Calculated properties

Calculations on an O vacancy with added F near the interface of amorphous Al2O3 on monolayer WSe2 (1.7 Å into the amorphous Al2O3 from interface 1) with r2SCAN+rVV10 (remark: one site in one model; not checked against measurements) yield a binding energy (positive if bound) relative to interstitial F 4.1 Å into the amorphous Al2O3 (Fermi level at the VBM of monolayer WSe2) of 3.82 eV, a binding energy (positive if bound) relative to interstitial F 4.1 Å into the amorphous Al2O3 (Fermi level at mid-gap of monolayer WSe2) of 2.41 eV and a binding energy (positive if bound) relative to interstitial F 4.1 Å into the amorphous Al2O3 (Fermi level at the CBM of monolayer WSe2) of 1.00 eV.